formula & space group & system & method & mean distance to the nearest neighbour [Å] & distance between the film's outermost nuclei [Å] & shortest distance between two atoms [Å] \\
\hline
beta-brass (ZnCu) & Pm-3m & (110) facet, 6.3 Å thin film & DFT-PBE & 2.548 & 4.439 & 2.529 \\